Simulation summary

Ir2GaBi2 (#164)
functional: r²SCAN
density: 12.40 g/cm³
energy above competing phases: 148 meV/atom
cohesive energy: 4.39 eV/atom
states at Fermi level: 0.75 per eV per atom

Sr2Pd2Al (#71)
functional: GGA-PBE
density: 5.49 g/cm³
energy above competing phases: 14 meV/atom
cohesive energy: 3.48 eV/atom
states at Fermi level: 0.45 per eV per atom

Ca2PbZr3N4 (#166)
functional: r²SCAN
density: 6.66 g/cm³
cohesive energy: 5.87 eV/atom
states at Fermi level: 0.30 per eV per atom

Ta2CAs (#194)
functional: r²SCAN
density: 13.12 g/cm³
energy above competing phases: -1 meV/atom
cohesive energy: 7.27 eV/atom
states at Fermi level: 0.29 per eV per atom

orthorhombic perovskite SrZrO3 (#62)
functional: r²SCAN
density: 5.42 g/cm³
energy above competing phases: -38 meV/atom
cohesive energy: 6.79 eV/atom
experimental value: density 5.48 g/cm³

YRu2 (#227)
functional: GGA-PBE
density: 9.00 g/cm³
cohesive energy: 6.17 eV/atom
states at Fermi level: 1.24 per eV per atom

β-AgI (P63mc)
functional: r²SCAN+rVV10
density: 5.63 g/cm³
energy above competing phases: 22 meV/atom
cohesive energy: 2.56 eV/atom
experimental value: density 5.67 g/cm³ (β, wurtzite); AgI (phase not stated): cohesive energy 453.23 kJ/mol (enthalpy of atomisation at 298.15 K)

ThGeSb (#129)
functional: r²SCAN
density: 8.64 g/cm³
energy above competing phases: 167 meV/atom
cohesive energy: 4.77 eV/atom
states at Fermi level: 0.51 per eV per atom

BaSi (#141)
functional: GGA-PBE
density: 4.28 g/cm³
energy above competing phases: 78 meV/atom
cohesive energy: 3.59 eV/atom
states at Fermi level: 0.32 per eV per atom
experimental value: BaSi (Cmcm): density 4.433 g/cm³ (X-ray)

Nb4CuSn2Si (#140)
functional: r²SCAN
density: 8.37 g/cm³
energy above competing phases: -26 meV/atom
cohesive energy: 5.48 eV/atom
states at Fermi level: 0.32 per eV per atom

LuZr3 (#221)
functional: GGA-PBE
density: 7.68 g/cm³
energy above competing phases: 79 meV/atom
cohesive energy: 5.61 eV/atom
states at Fermi level: 1.59 per eV per atom

Na2CoIrS4 (P-3m1)
functional: r²SCAN+rVV10
density: 5.22 g/cm³
energy above competing phases: 20 meV/atom
cohesive energy: 4.23 eV/atom

Zn3H4Te3 (R-3c)
functional: r²SCAN
density: 4.46 g/cm³
cohesive energy: 2.29 eV/atom

Sc2RhGa (#123)
functional: r²SCAN
density: 6.17 g/cm³
energy above competing phases: 24 meV/atom
cohesive energy: 4.94 eV/atom
states at Fermi level: 0.53 per eV per atom

ZrNBr (#166)
functional: r²SCAN+rVV10
density: 5.47 g/cm³
energy above competing phases: -189 meV/atom
cohesive energy: 6.03 eV/atom

orthorhombic NdGaO3
functional: r²SCAN
density: 7.52 g/cm³
energy above competing phases: -1 meV/atom
experimental value: density 7.57 g/cm³ (orthorhombic, single crystal)

Cu2SnCl4 (I422)
functional: r²SCAN+rVV10
density: 4.30 g/cm³
energy above competing phases: 81 meV/atom
cohesive energy: 3.23 eV/atom

antifluorite Ca2Ge
functional: r²SCAN
density: 2.75 g/cm³
cohesive energy: 3.41 eV/atom

LiIrB (Fddd)
functional: GGA-PBE
density: 9.35 g/cm³
energy above competing phases: -143 meV/atom
cohesive energy: 5.58 eV/atom
states at Fermi level: 0.10 per eV per atom

K2SnO2 (#19)
functional: r²SCAN
density: 3.50 g/cm³
energy above competing phases: -12 meV/atom
cohesive energy: 3.69 eV/atom

CsRu2Se2 (#139)
functional: GGA-PBE
density: 6.72 g/cm³
cohesive energy: 4.34 eV/atom
states at Fermi level: 0.34 per eV per atom

BaNiTeO6 (#149)
functional: r²SCAN+U
density: 5.40 g/cm³
energy above competing phases: 5 meV/atom

Ba4Pd5P3 (#1)
functional: r²SCAN
density: 6.26 g/cm³
energy above competing phases: 75 meV/atom
cohesive energy: 4.15 eV/atom
states at Fermi level: 0.48 per eV per atom

Ba2Rh3Ir (R-3m)
functional: r²SCAN
density: 10.57 g/cm³
cohesive energy: 4.72 eV/atom
states at Fermi level: 0.821 per eV per atom